Computed values

## La4ScAg3 (Pmmm)
r²SCAN results
ΔHf: -0.1 eV/atom

## CuMnSbO6 (P4_2nm, no. 102)
r2SCAN+U results
ΔHf: -1.4 eV/atom